We ran r²SCAN on ScMn4C3 (P4/mmm) and found that its compression modulus is 160 GPa.
We ran r²SCAN on Au3Ga5Al (P3m1) and found that its atomic volume is 18.7 Å³/atom.